First-principles data

GeSi4C(010) surface (Imm2), d_slab = 5.4 Å by PET-OMAD-S (machine-learned potential) → specific surface energy 1.38 J/m^2
TaNbP2 (Pc), (010) surface, 18.7 Å film by PBEsol → specific surface energy 2.54 J/m^2
fluorite-type cobalt disilicide(111) surface, d_slab = 18.4 Å by optB86b-vdW (remark: doubtful: it includes the strain energy of another functional's geometry) → specific surface energy 1.79 J/m^2
layered hexagonal aluminum nitride(10-10) surface, d_slab = 8.6 Å by WC (remark: doubtful: it includes the strain energy of another functional's geometry) → specific surface energy 2.02 J/m^2
Pt2InAs (Pmn21), (100) surface, 5.6 Å film by PBE (remark: doubtful: it includes the strain energy of another functional's geometry) → specific surface energy 1.04 J/m^2
Ti3CN2(100) surface (C2/m), d_slab = 13.5 Å by PET-MAD-S 1.6 (machine-learned potential) → specific surface energy 3.63 J/m^2
Si2CGe(11-20) surface (P3m1), d_slab = 3.5 Å by PBEsol (remark: doubtful: it includes the strain energy of another functional's geometry) → specific surface energy 0.47 J/m^2
wurtzite gallium arsenide(10-10) surface (P6_3mc), d_slab = 3.5 Å by PET-OMat-S+D3(BJ) (machine-learned potential) → specific surface energy 0.61 J/m^2 [experiment: GaAs (F-43m): surface energy 0.76 J/m² ((110) face, fracture surface energy)]
GeTiO4(100) surface (Cmmm), d_slab = 13.0 Å by rigid-ion Morse (force field) → specific surface energy 1.84 J/m^2
aluminum(110) surface, d_slab = 14.2 Å by vdW-DF-cx → specific surface energy 1.28 J/m^2 [experiment: Al (Fm-3m): mean surface energy 0.98 J/m²]
CaBe2Ge2(100) surface (P4/nmm), d_slab = 8.1 Å by PBEsol+D3(BJ) (remark: doubtful: it includes the strain energy of another functional's geometry) → specific surface energy 1.46 J/m^2
chalcopyrite copper indium diselenide(110) surface, d_slab = 6.2 Å by SevenNet-l3i5 (machine-learned potential) → specific surface energy 0.29 J/m^2
B19 MoIr(001) surface, d_slab = 9.7 Å by r²SCAN (remark: doubtful: it includes the strain energy of another functional's geometry) → specific surface energy 2.63 J/m^2
ZrTiNbN3(11-20) surface (P3m1), d_slab = 4.6 Å by r²SCAN (remark: doubtful: it includes the strain energy of another functional's geometry) → specific surface energy 2.70 J/m^2
Cd2NF(11-20) surface (R-3m), d_slab = 6.9 Å by PET-OMat-S (machine-learned potential) → specific surface energy 0.77 J/m^2
LiAgTe(110) surface (F-43m), d_slab = 6.9 Å by PBE (remark: doubtful: it includes the strain energy of another functional's geometry) → specific surface energy 0.23 J/m^2
HfZr2S6(10-10) surface (P-3m1), d_slab = 8.1 Å by PBEsol → specific surface energy 0.32 J/m^2
InGaAlP3(11-20) surface (P3m1), d_slab = 7.9 Å by PBE (remark: doubtful: it includes the strain energy of another functional's geometry) → specific surface energy 0.70 J/m^2
MoP2 (Cmc21), (010) surface, 5.6 Å film by PBE (remark: doubtful: it includes the strain energy of another functional's geometry) → specific surface energy 1.27 J/m^2
TaInS2(11-20) surface (P-6m2), d_slab = 6.7 Å by PBEsol (remark: doubtful: it includes the strain energy of another functional's geometry) → specific surface energy 1.24 J/m^2
TiNbCu4(110) surface (Amm2), d_slab = 3.8 Å by PBEsol → specific surface energy 2.08 J/m^2
SiGeO4(100) surface (P2_1), d_slab = 4.4 Å by TPSS (remark: doubtful: it includes the strain energy of another functional's geometry) → specific surface energy 0.45 J/m^2
AlIn5As6 (Cm), (010) surface, 12.7 Å film by PET-OMAD-S (machine-learned potential) → specific surface energy 0.52 J/m^2
alpha-quartz silica(0001) surface, d_slab = 5.5 Å by WC (remark: doubtful: it includes the strain energy of another functional's geometry) → specific surface energy 2.33 J/m^2 [experiment: SiO2 (quartz, P3121): mean surface energy 0.78 J/m² (powder)]
MgAl2 (Cmcm), (100) surface, 6.2 Å film by PBE → specific surface energy 0.89 J/m^2
InCu3O2(100) surface (P2), d_slab = 13.7 Å by MACE-MPA-0 (machine-learned potential) → specific surface energy 0.43 J/m^2
Rh3Te4 (C2/m), (001) surface, 11.8 Å film by PET-MAD-S 1.6 (machine-learned potential) → specific surface energy 1.12 J/m^2
NiCuAl(010) surface (Cm), d_slab = 5.5 Å by PET-OMat-S (machine-learned potential) → specific surface energy 1.65 J/m^2
Tl2AlInSe4(100) surface (I-42m), d_slab = 12.0 Å by PBEsol → specific surface energy 0.19 J/m^2
In4GaP5(11-20) surface (R3m), d_slab = 4.2 Å by PBE → specific surface energy 0.46 J/m^2
LiBO2 (P21/c), (010) surface, 6.6 Å film by PBEsol → specific surface energy 0.61 J/m^2
In2Si2O7 (C2/m), (110) surface, 10.5 Å film by PBE → specific surface energy 0.76 J/m^2